Computed values

We ran r²SCAN on Hf8CN4 (space group R-3m) and found that its volumetric mass density is 13.26 g/cm^3, its decomposition energy (negative if stable) is 59 meV/atom, its atomization energy per atom is 7.34 eV atom⁻¹ and its D(E_F) is 0.45 per eV per atom.
We ran r²SCAN on an Y3Cu4Si4(011) slab (space group Immm) and found that its WF is 3.66 eV.
When RuAl (110) (Pm-3m) on ZrO2 (110) (Pca21) is calculated with r²SCAN+rVV10, the shortest distance across the interface is 1.97 Å and the interfacial dipole energy is 1.25 eV.
We ran HSE06 with r²SCAN's spin-orbit shift on BiTeI on GeBi2Te4 and found that its calculated band gap E_g of BiTeI is 1.17 eV.
When Si (001) with a Hf3Ge2 overlayer is calculated with r²SCAN with HSE06 band edges, the Schottky barrier to the conduction band is 0.234 eV and the Schottky barrier to the valence band is 0.885 eV.
We ran r²SCAN+rVV10 on Mo3Ga (100) (Pm-3n) on Ba2OTe (001) (P4/nmm), fit 2 and found that its shortest distance across the interface is 2.82 Å and its interfacial dipole energy is 1.98 eV.
We ran r²SCAN+rVV10 on Pnma NiSi(111) on P42/mnm GeO2(100) and found that its shortest distance across the interface is 1.69 Å and its interfacial dipole energy is -0.981 eV.
When Fm-3m Ar(100) on I-42m Cu2WS4(001) is calculated with r²SCAN+rVV10, the interfacial work of separation is 0.159 J/m2, the shortest distance across the interface is 3.86 Å and the interfacial dipole energy is -0.0838 eV.